crystal  space group  theory  main component V_zz of the EFG tensor at Ag [×10²¹ V/m²]  η of the EFG at Ag
rhombohedral Ca3Ag2Al7  R-3m  r2SCAN meta-GGA  -3.99  0.00